## non-crystalline InGaZnO<sub>4</sub> carrying 6.9 OH per nm² of surface, surface Zn atom (bonded to 4 O, and to Cl of the adsorbate; 3.4 Å below the adsorbate-free surface's top heavy atom) beside intact adsorbed SiCl4, coverage = 0.86/nm2
r2SCAN on r2SCAN+rVV10 geometries results
remark: one small patch, and a learned potential made the glass; the surface is metastable, as it has a lower form; at best metastable, as a reacted form is lower
Bader charge of Zn (ground state): 1.32 e
Bader charge of Zn (with the core hole, counting its charge): 1.91 e

## bare Mo(110) versus methylated amorphous SiO2 (a model of SiOCH), with 2.8 Si-CH3 and 1.4 OH per nm², initial uptake of bis(cyclopentadienyl)dihydridomolybdenum with no inhibitor, precursor at 10 Pa
transition-state theory on optB88-vdW//r2SCAN+rVV10 (no better than guessing on published processes) results
remark: r2SCAN+rVV10 missed its lab check on sticking probabilities; first steps on ideal surfaces, not a film's selectivity; one patch of a glass that a learned potential made; the slab may have a lower form; this approach missed its lab check on selectivity; uptake on Mo(110) may be too high
log10 of the uptake rate on Mo(110) over that on SiOCH (150 °C): 13.8
log10 of the uptake rate on Mo(110) over that on SiOCH (250 °C): 12.1
log10 of the uptake rate on Mo(110) over that on SiOCH (350 °C): 10.9

## Ru(dmbd)(CO)3 adsorbed on Ru(0001) precovered with 0.6 dmbd per nm², 1.59 nm² cell, dmbd: 2,3-dimethylbutadiene
r2SCAN+rVV10//rev-vdW-DF2 results
remark: the same calculation in rev-vdW-DF2 missed its lab check on clean surfaces; a ligand is bound by another atom than usual; an adsorbed state may be short-lived
change in adsorption energy from the clean surface (positive if weaker): 0.07 eV

## zircon-type hafnium silicate, point defect N<sub>O</sub>, charge 0, spin 1/2, about Cs symmetry, nucleus: O with 1 Si at 1.62 Å and 2 Hf at 2.11 to 2.28 Å, 2.85 Å from the atom with the most spin, mean of 2 alike
PBEsol on HSE06 geometries results
isotropic ¹⁷O hyperfine coupling a: -2.16 MHz
axial ¹⁷O hyperfine coupling b (A∥ = a + 2b): -2.50 MHz
quadrupole coupling eQVzz/h of ¹⁷O: -2.58 MHz
net spin on the atom (in its Voronoi cell): 0.014 electrons

## Al<sub>2</sub>O<sub>3</sub> on (0001)-oriented Al<sub>0.25</sub>Ga<sub>0.75</sub>N, O atom (bonded to 3 Al at 1.70 to 2.01 Å; 2.6 Å from the defect's centre; 2.9 Å into the amorphous Al2O3 from the interface at the N face (000-1) of Al0.25Ga0.75N) at an O vacancy (charge 0; 1.1 Å into the amorphous Al2O3 from the interface at the N face (000-1) of Al0.25Ga0.75N) in a stack
PBEsol ΔSCF on HSE06 geometries results
remark: atoms' shifts narrowly missed their lab check; one small model of the interface; the glass has partly ordered; atoms move off their sites
core-level O 1s binding-energy shift (relative to the mean line inside the amorphous Al2O3 without the defect): -0.10 eV
initial-state part of the O 1s shift (relative to the mean line inside the amorphous Al2O3 without the defect): -0.27 eV
final-state (screening) part of the O 1s shift (relative to the mean line inside the amorphous Al2O3 without the defect): 0.17 eV

## an adlayer of atomic F on N/Ti-terminated TiN(100), 1.07 nm² cell
RPBE//rev-vdW-DF2 results
remark: not checked against measurements
mean formation energy per adsorbate (0.9 per nm², against F2(g)): -4.16 eV
mean formation energy per adsorbate (3.7 per nm², against F2(g)): -4.06 eV
mean formation energy per adsorbate (5.6 per nm², against F2(g)): -3.97 eV
mean formation energy per adsorbate (7.5 per nm², against F2(g)): -3.87 eV
mean formation energy per adsorbate (9.3 per nm², against F2(g)): -3.79 eV
mean formation energy per adsorbate (11.2 per nm², against F2(g)): -3.75 eV

## Hf<sub>0.5</sub>Zr<sub>0.5</sub>O<sub>2</sub> (Pca2₁) doped with Ce at 6.25% of the cation sublattice, (001) thin film, +2% epitaxial strain, one Hf<sub>15</sub>Zr<sub>15</sub>Ce<sub>2</sub>O<sub>64</sub> SQS supercell, lowest unconstrained path found for ferroelectric switching of 32 f.u.
r2SCAN results
remark: not checked against measurements; the path passes a structure below both polar states; its saddle is one of uniform reversal
switching barrier: 9.4 meV per formula unit

## 4H-SiC (P63mc), Cr on C's site, on the 2a site with 4 Si neighbours at a mean 1.89 Å
HSE06 results
remark: less sure for a partly filled d or f shell; a charge may not be stable; the host's gap may be too narrow; this method missed its lab check
transition level above valence band (+3/+2): 0.26 eV
transition level below conduction band (+3/+2): 2.88 eV

## bare β-Si3N4(0001), etch step CF4(g) → CF2 (on 1 N) + 2 F (each on 1 Si) (CF4 breaking its C-F bond), 1.50 nm² cell
transition-state theory on rev-vdW-DF2//r2SCAN+rVV10 results
remark: not checked against measurements; the surface is metastable, as it has a lower form
log10 of the rate of crossing the barrier in s⁻¹ (from the gas at 1 Torr, per free site, 25 °C): -0.5
log10 of the rate of crossing the barrier in s⁻¹ (from the gas at 1 Torr, per free site, 250 °C): 0.9
log10 of the rate of crossing the barrier in s⁻¹ (from the gas at 1 Torr, per free site, 600 °C): 1.9
log10 of the rate constant of crossing the barrier in s⁻¹ (from the adsorbed state, 25 °C): 7.4
log10 of the rate constant of crossing the barrier in s⁻¹ (from the adsorbed state, 250 °C): 10.0

## clean Cu(111) surface, reaction [C4H9S]* + TaCl5 → Cl* + [C4H9S]TaCl4 at a full inhibitor layer of butanethiol (bound by BuSH → C4H9S* + ½ H2; 6.1 per nm²), less one molecule per cell,, surface cell area 1.48 nm², p = 10 Pa
transition-state theory on rev-vdW-DF2//r2SCAN+rVV10 results
remark: not checked against measurements; from a constrained structure, not a true saddle; the top may be a constrained point on the way into the layer; with estimated vibrations
log10 of the net rate per site in s⁻¹, ignoring competing reactions (250 °C): -7.4
log10 of the net rate per site in s⁻¹, ignoring competing reactions (400 °C): -5.9
log10 of the net rate per site in s⁻¹, ignoring competing reactions (550 °C): -5.0

## the gas-phase dissociative ionization e⁻ + ClO2F → ClOF⁺ + O + 2 e⁻
r2SCAN-D4//ωB97X-D3(BJ) results
remark: not checked against measurements
thermochemical threshold energy at 0 K: 13.86 eV

## scandium trialuminide (Al<sub>3</sub>Sc) (#221), (100) face, L12 structure, 16.3 Å slab, relaxed in the 1×1 cell, cut between atomic planes 2.04 Å apart, with Al and Sc outermost on one side and Al on the other, on the side cut with Al and Sc outermost, for the Al atom 2.05 Å below the outermost atom
r2SCAN results
outward displacement from the bulk site: 0.04 Å
lateral displacement from the bulk site: 0.00 Å
Bader charge: -0.41 e
shortest Al-Al distance: 2.809 Å

## Ca-doped polar orthorhombic (Pca2_1) ZrO<sub>2</sub> with Ca on 3.12% of cation sites, compensating vacancies on 1.56% and uncompensated vacancies on 1.56% of the O sites, zero stress, one Zr<sub>31</sub>CaO<sub>62</sub> SQS supercell, coherent switching path through the t-phase
r2SCAN+rVV10 results
remark: not checked against measurements
switching barrier: 38.0 meV per formula unit
energy of the reversed state relative to the start, with the dopants left in place: 22.2 meV per formula unit
spontaneous polarization (half the charge switched along c): 48.6 μC/cm²

## protolytic ligand substitution of TiBr<sub>4</sub>(g) with CH<sub>3</sub>CH(CH<sub>3</sub>)OH(g) that produces Ti(CH<sub>3</sub>CH(CH<sub>3</sub>)O)Br<sub>3</sub>(g) and releases HBr(g)
PW6B95-D3(BJ)//ωB97X-D3(BJ) results
remark: the same calculation in ωB97M-V missed its lab check on activation energies
activation enthalpy at 298 K (from separated reactants, singlet path): 13.3 kJ/mol

## gaseous MoCp(CO)(NO), name: carbonyl(cyclopentadienyl)(nitrosyl)molybdenum
binary-encounter-Bethe (BEB) theory on Hartree-Fock orbitals with an ωB97M-V threshold results
remark: not checked against measurements; its ionization threshold is unsure; Hartree-Fock's electronic state may differ from DFT's
total electron-impact ionization cross section at 50 eV: 19.6 Å²
total electron-impact ionization cross section at 70 eV: 21.1 Å²
total electron-impact ionization cross section at 100 eV: 20.9 Å²
total electron-impact ionization cross section at 200 eV: 17.0 Å²
total electron-impact ionization cross section at 500 eV: 10.2 Å²
total electron-impact ionization cross section at 1000 eV: 6.26 Å²

## non-crystalline HfO<sub>2</sub> with 6.7 surface OH groups per square nanometer, H2O adsorbed on a full inhibitor layer of trichloro(propyl)silane (bound by Si(nPr)Cl3 + H* → SiC3H7Cl2* + HCl; 2.5 per nm²), surface cell area 1.19 nm², p = 10 Pa
transition-state theory on optB88-vdW//r2SCAN+rVV10 results
remark: r2SCAN+rVV10 missed its lab check on layers' densities and losses; one patch of a glass that a learned potential made
log10 of the equilibrium fractional coverage by the intact molecule, ignoring reactions (250 °C): -5.4

## gas-phase reaction TiCp2HCl → TiCp2 + HCl
ωB97M-V//PBE0-D3(BJ) results
remark: not checked against measurements; unsure, as CCSD(T) disagrees
reaction enthalpy at 298 K: 172.7 kJ/mol
Gibbs energy of reaction at 298 K and 1 bar: 123 kJ/mol
Gibbs energy of reaction at 500 K and 1 bar: 91 kJ/mol
Gibbs energy of reaction at 700 K and 1 bar: 60 kJ/mol

## non-crystalline Al<sub>2</sub>O<sub>3</sub> with 7.2 surface OH groups per square nanometer, MoCl5 adsorbed on a full inhibitor layer of butyl(dimethylamino)dimethylsilane (bound by SiMe2(nBu)(NMe2) + H* → SiC6H15* + C2H7N; 2.7 per nm²), surface cell area 1.11 nm², p = 10 Pa
transition-state theory on rev-vdW-DF2//r2SCAN+rVV10 results
remark: not checked against measurements; one patch of a glass that a learned potential made; the slab has a lower form; with estimated vibrations
log10 of the equilibrium fractional coverage by the intact molecule, ignoring reactions (400 °C): -9.2

## gaseous RhI3⁻, quartet, anion of: rhodium triiodide
r2SCAN-D4//ωB97X-D3(BJ) results
remark: a ground state's spin is unsure
electronic energy of the doublet relative to the quartet: 0.12 eV

## reaction intermediate (Al(CH<sub>3</sub>)<sub>2</sub>Cl + SiH<sub>2</sub> → Al(SiH<sub>2</sub>Cl)(CH<sub>3</sub>)<sub>2</sub>, insertion, gas phase), singlet, both breaking and forming bonds present
PBE0-D3(BJ)//ωB97X-D3(BJ) results
remark: not checked against measurements
enthalpy at 298 K relative to the separated reactants: -163.6 kJ/mol

## boron nitride (BN) (#216), coherent twin boundary with (111) as the twin plane, rotational twin, free-electron concentration 2×10²⁰ cm⁻³
r2SCAN results
remark: not checked against measurements
fault energy: 101 mJ/m²

## amorphous Si<sub>36</sub>N<sub>22</sub>C<sub>28</sub>H<sub>54</sub> (SiCN:H, [H] = 39 at.%), reaction Si-H + H2O → Si-OH + H2 of one molecule with one Si-H bond, for one typical Si–H bond of length 1.49 Å, with Si bound to 1 H and 3 C and the departing H bound to 1 Si
rev-vdW-DF2 on r2SCAN+rVV10 geometries results
remark: the same calculation in r2SCAN+rVV10 missed its lab check on reaction energies; the glass is a bond-switching model
reaction energy (from the free gas and the empty glass, with the by-product removed to the gas, negative if favourable): -0.96 eV

## Cl* on clean W(110), adsorbate loading of 0.88 per nm²
r2SCAN+rVV10 results
net Bader charge on the adsorbate: -0.63 e
work function change on adsorption: -0.14 eV
magnitude of the adsorbate's Hirshfeld spin moment: 0.00 μB

## silicon (Si), C<sub>i</sub>-Pt<sub>Si</sub>, charge +1, Cs symmetry, local vibrational mode: the highest of 2
PBEsol at r2SCAN's lattice results
harmonic wavenumber (64-site cell, one k-point): 982 cm-1

## HCO adsorbed on Rh(211)
rev-vdW-DF2 results
shortest bond from adsorbate C to surface Rh: 2.05 Å
shortest bond from adsorbate O to surface Rh: 2.15 Å
C-H bond length within the adsorbate: 1.16 Å
C-O bond length within the adsorbate: 1.34 Å

## amorphous In-Zn-O with In:Zn = 1:1, In atom (neighbours O at 2.05, 2.06, 2.09, 2.22 and 2.36 Å; nearest metal Zn at 3.21 Å), pristine structure from quench run 4
r2SCAN results
remark: not checked against measurements; a learned potential made the glass
initial-state In 1s binding-energy shift (relative to its element's mean in the defect-free film): 0.30 eV

## aqueous equilibrium [Ce(OH)(H2O)7]³⁺ ⇌ [CeO(H2O)6]²⁺ + H2O + H⁺
ωB97M-V/C-PCM//B3LYP-D4 with no outer waters and a literature proton hydration energy results
remark: the same calculation in ωB97M-V/SMD missed its lab check
pKa at 25 °C: -12.0

## Ta(NH)Cl<sub>2</sub>*-to-Ta(HCl)NCl* step on an ε-TaN(10-11) slab terminated by N atoms
r2SCAN+rVV10//rev-vdW-DF2 results
remark: this method puts whole depositions too far uphill
reaction energy (each species adsorbed separately): 2.54 eV

## B20 PdAl
TASK results
remark: not checked against measurements
Fermi surface area summed over both spins: 16.6 Å⁻²
mean Fermi velocity: 7.15 ×10⁵ m/s
density of states at the Fermi level: 0.233 states/(eV atom)

## low quartz (silica), point defect P<sub>Si</sub>, spin-polarized, total moment 0 μB at charge state +1 and 1 μB at charge state 0
HSE06 results
remark: one charge is never the lowest (negative U); such barriers missed their lab check, and real ones can be far lower
classical capture barrier from the configuration-coordinate curves (hole capture at charge 0): 1.01 eV

## clean Mo(110) surface, reaction MoOCl4 → MoCl4* + O* at a full inhibitor layer of butanethiol (bound by BuSH → C4H9S* + ½ H2; 5.9 per nm²), supercell area of 1.54 nm²
optB88-vdW//r2SCAN+rVV10 results
remark: not checked against measurements; the inhibitors move aside, over an unknown barrier
reaction energy (from the separated reactants to the adsorbed products): -1.44 eV

## HCl on the fluorinated rutile SnO<sub>2</sub>(110) surface carrying 4.7 terminal and 4.7 bridging F atoms per nm², intact molecule, surface coverage 0.78 nm^-2
r2SCAN+rVV10 results
deformation energy of the surface: 0.02 eV
deformation energy of the adsorbate: 0.00 eV
interaction energy of the deformed adsorbate and surface: -0.36 eV
nonlocal dispersion term of the adsorption energy: -0.12 eV
zero-point energy change on adsorption: 0.04 eV
highest harmonic wavenumber of the adsorbate: 2820 cm-1